Computed values

| formula | symmetry | case | theory | remark | result | experiment |
|---|---|---|---|---|---|---|
| Hf2Pd9Bi | P4/mmm | - | r²SCAN | - | density of states within about 0.4 eV of the Fermi energy 0.317 states/eV per atom | - |
| Y2BiO2 | I4/mmm | point defect Hf_Y, Hf doping level: 25% | LDA | doubtful: the average over energy may be far from the value at the Fermi level itself, and can even change the other way | density of states within about 0.4 eV of the Fermi energy 0.224 states/eV per atom | - |
| CaLa5S8 | I-4 | neutral point defect S_i, 28 atoms per supercell | r²SCAN | - | density of states within about 0.4 eV of the Fermi energy 0.030 states/eV per atom | - |
| In4Ga2N3As3 | P3m1 | Cd substituting for In (site 4 of 4), 1 in 16 | HSE06 | - | density of states within about 0.4 eV of the Fermi energy 0.101 states/eV per atom | - |
| Y3TiGa12 | P4/mmm | - | PBEsol | - | density of states within about 0.4 eV of the Fermi energy 0.406 states/eV per atom | - |
| Be2Cd2SnPb3As8 | C2 | - | HSE06 | - | density of states within about 0.4 eV of the Fermi energy 0.054 states/eV per atom | - |
| MnGaGe | P4/nmm | - | SOGGA | - | density of states within about 0.4 eV of the Fermi energy 0.589 states/eV per atom; spin polarisation near the Fermi level -39.78 %; max. atomic spin moment ms 1.749 μB | ordered moment 1.66 μB (Cu2Sb type, for Mn, M(I) site) |
| Ag3SnSe3 | R-3 | neutral Ag-on-Sn antisite, 28-atom cell | PBEsol | - | density of states within about 0.4 eV of the Fermi energy 0.310 states/eV per atom | - |
| HfNi3Zn2 | P-3m1 | - | AM05 | - | density of states within about 0.4 eV of the Fermi energy 0.595 states/eV per atom | - |
| Y8GeP3Te4 | R-3m | - | r²SCAN | - | density of states within about 0.4 eV of the Fermi energy 0.313 states/eV per atom | - |
| Nb2TiSiC4 | P3m1 | - | AM05 | - | density of states within about 0.4 eV of the Fermi energy 0.452 states/eV per atom | - |
| Ba2LiAg3In2Ge2 | Pmm2 | - | PBEsol | - | density of states within about 0.4 eV of the Fermi energy 0.550 states/eV per atom; mixing energy relative to Ba2LiAg3In4 and Ba2LiAg3Ge4 in the P-4m2 structure 5.096 meV per atom | - |